MgKAs (P4/nmm) by RPBE -> energy of formation -0.7 eV/atom
Y3ScAl2N6 (Pmmm) by PET-MAD-S 1.6 (machine-learned potential) (remark: without LO-TO splitting) -> top optical phonon 697 cm-1